Computed values

According to rev-vdW-DF2, AlB₂P₃ (Cmcm) (under an applied pressure of 1.5 GPa) has a unit-cell parameter a of 3.371 Å, a unit-cell parameter b of 18.29 Å, a unit-cell parameter c of 6.617 Å, a density of 2.305 g cm⁻³, an average nearest-neighbor distance of 1.912 Å and a shortest B–neighbor distance in the first coordination shell of 1.843 Å.

At the Stillinger-Weber (force field) level, ordered CdS₀.₇₅Se₀.₂₅ (R3m) ((0001) biaxial strain, ε = +2%) shows an energy difference ΔE with respect to the unstrained lattice of 8.106 meV atom⁻¹ and an average in-plane normal stress (+ tensile, − compressive) of 2.478 GPa.

According to EAM (force field), CoFe3 (P4/mmm) (-0.75% biaxial strain in the (001) plane) has a V/N of 11.5 Å^3/atom.

According to PBEsol, RbKAs2F12 (P-1) (-1.6% biaxial strain in the (001) plane) has a unit-cell parameter a of 4.920 Å, a unit-cell parameter b of 4.923 Å, a unit-cell parameter c of 10.10 Å, a density of 3.517 g cm⁻³, an average nearest-neighbor distance of 1.898 Å and a shortest As–neighbor distance in the first coordination shell of 1.749 Å.

At the PBE level, AuCuCd2Pb2 (F222) (-1.5% uniaxial strain along [001]) shows a V/N of 23.0 Å^3/atom.

According to r2SCAN, TlAlPt₄P₃I₃ (P3m1) (-4.5% axial strain in the [0001] direction) has a density of states N(E) averaged over approximately EF ± 0.4 eV of 0.382 states/eV per atom.

According to PBEsol, chalcopyrite CuGaSe2 (I-42d) (+0.8% biaxial strain in the (001) plane) has an energy difference ΔE with respect to the unstrained lattice of 0.672 meV atom⁻¹ and an average in-plane normal stress (+ tensile, − compressive) of 0.661 GPa.

At the PW91 level, a 2D slab of aluminum monophosphide shows an electron affinity χ of 3.09 eV.

According to MACE-MPA-0 (machine-learned potential), Zn₂CaPAs (P3m1) has an elastic constant C44 of 24.98 GPa, a ν_VRH of 0.276, a longitudinal acoustic velocity (polycrystalline average) of 4.768 km/s, a polycrystalline shear wave velocity of 2.653 km/s and a ΘD (elastic) of 321.4 K.

According to HSE06@PBE, HfO2 (Pca21) has a calculated minimum direct energy gap of 6.584 eV. As measured, HfO2 (phase not stated) has a smallest direct gap of 5.9 eV.

According to revPBE, SnSi₂ (Fm-3m) (remark: doubtful: it includes the strain energy of another functional's geometry) has an energy relative to the P3m1 phase of 599.6 meV atom⁻¹.

At the r2SCAN level, IrMn₃P (P-4m2) shows a density of states N(E) averaged over approximately EF ± 0.4 eV of 0.620 states/eV per atom and a largest on-site spin moment of 3.678 μ_B.

At the MS2 level, zincblende niobium(III) nitride (remark: doubtful: it includes the strain energy of another functional's geometry) shows an energy relative to the P63/mmc (form 1) phase of 303.9 meV atom⁻¹.

At the PBE+D3(BJ) level, SbTaC2 (P3m1) shows an E_f of 0.61 eV/atom.

According to RPBE, MgSiNSb (P3m1) (uniaxial ε_[0001] = +2%, ε⊥ = 0) has an energy difference ΔE with respect to the unstrained lattice of 2.136 meV atom⁻¹ and a uniaxial normal stress (compression negative) of 1.597 GPa.

At the PBE level, magnesium tin nitride (R3m) (under an applied pressure of 7.5 GPa) shows a relative change in volume ΔV/V0 of -5.646 %.